When tellurium at the bismuth position (Te(Bi)) in Na₃Bi in No. 225 (1-in-8 replacement) is calculated with PET-OMat-S+D3(BJ) (machine-learned potential), the energy of substitution is -1.2 eV.
We ran PBEsol on tellurium at the selenium position (Te(Se)) in glaserite-type K₃NaSe₂O₈ in No. 164 (1-in-6 replacement) and found that its energy of substitution is 0.4 eV.
When phosphorus at the oxygen position (P(O)) in orthorhombic HgO (1-in-16 replacement) is calculated with LDA (remark: doubtful: it includes the strain energy of another functional's geometry), the energy of substitution is 2.4 eV.
When chlorine at the selenium position (Cl(Se)) in ordered SnS₁.₅Se₀.₅ in No. 44 (1-in-4 replacement) is calculated with r²SCAN, the energy of substitution is -0.5 eV.
We ran LDA on aluminum at the zinc position (Al(Zn)) in K₄ZnAsP in No. 160 (1-in-4 replacement) (remark: doubtful: it includes the strain energy of another functional's geometry) and found that its energy of substitution is 0.7 eV.
We ran PBE on antimony at the titanium position (Sb(Ti)) in orthorhombic BaTiO₃ (1-in-6 replacement) (remark: doubtful: it includes the strain energy of another functional's geometry) and found that its energy of substitution is 6.1 eV.
We ran LDA on antimony at the magnesium position (Sb(Mg)) in InGaMgO₄ in No. 160 (1-in-4 replacement) (remark: doubtful: it includes the strain energy of another functional's geometry) and found that its energy of substitution is 5.8 eV.
When Cl substituting for Te (site 3 of 3) in BiTe in P-3m1 (1 in 18) is calculated with LDA (remark: doubtful: it includes the strain energy of another functional's geometry), the energy of substitution is -0.4 eV.
When fluorine at the oxygen position (F(O)) (4-fold site) in InAlO₃ in No. 194 (1-in-18 replacement) is calculated with r²SCAN, the energy of substitution is 1.2 eV.
When silver at the cadmium position (Ag(Cd)) (site 2 of 3) in BaCd₁₁ in No. 141 (1-in-22 replacement) is calculated with PBEsol, the energy of substitution is 0.1 eV.
We ran PET-OMat-S+D3(BJ) (machine-learned potential) on tin at the gallium position (Sn(Ga)) (next to 1 Ga and 3 Se) in In₂Ga₂SSe₃ in No. 156 (1-in-8 replacement) and found that its energy of substitution is 0.8 eV.
When silver at the cadmium position (Ag(Cd)) in CdTe (1-in-16 replacement) is calculated with PBEsol, the energy of substitution is 1.2 eV.
When molybdenum at the titanium position (Mo(Ti)) in HfZr₂TiSi₄ in No. 6 (1-in-4 replacement) is calculated with MACE-MPA-0 (machine-learned potential), the energy of substitution is 1.1 eV.
We ran LDA on indium at the manganese position (In(Mn)) in MnHfO₃ in No. 161 (1-in-8 replacement) and found that its energy of substitution is 1.2 eV.
We ran r²SCAN+SOC on zirconium at the tantalum position (Zr(Ta)) in TaWMo in No. 107 (1-in-9 replacement) (remark: doubtful: it includes the strain energy of another functional's geometry) and found that its energy of substitution is 0.7 eV.
When vanadium at the niobium position (site 1 of 5) in ordered Ta₀.₃₇₅Nb₀.₆₂₅N in No. 6 (1-in-10 replacement) is calculated with PBEsol, the energy of substitution is 0.3 eV.
When zinc at the antimony position (Zn(Sb)) in YGe₂SbTe₅ in No. 156 (1-in-4 replacement) is calculated with LDA (remark: doubtful: it includes the strain energy of another functional's geometry), the energy of substitution is 0.2 eV.
When phosphorus at the silicon position (P(Si)) (site 1 of 3) in GeSi₅ in No. 119 (1-in-25 replacement) is calculated with SevenNet-0 (machine-learned potential), the energy of substitution is -0.1 eV.
When P substituting for S (site 2 of 4) in TiMoS4 in R3m (1 in 16) is calculated with r²SCAN+D3(BJ), the energy of substitution is 2.4 eV.
When rhenium at the niobium position (Re(Nb)) in C11b NbSi₂ in No. 139 (1-in-9 replacement) is calculated with PBEsol, the energy of substitution is -0.2 eV.
When indium at the platinum position (In(Pt)) in ZrPtSe₄ in No. 164 (1-in-4 replacement) is calculated with PET-MAD-S 1.6 (machine-learned potential) (remark: doubtful: it includes the strain energy of another functional's geometry), the energy of substitution is 0.3 eV.
When indium at the germanium position (In(Ge)) in ilmenite-type MnGeO₃ (1-in-8 replacement) is calculated with SCAN (remark: doubtful: it includes the strain energy of another functional's geometry), the energy of substitution is 0.8 eV.
When cadmium at the indium position (Cd(In)) (next to 3 In and 11 Li) in Li₅In₄ in No. 164 (1-in-16 replacement) is calculated with PBEsol, the energy of substitution is 0.1 eV.
When tantalum at the titanium position (Ta(Ti)) in HfZrTi₂Si₈ in No. 8 (1-in-4 replacement) is calculated with PET-OMat-S (machine-learned potential), the energy of substitution is 0.7 eV.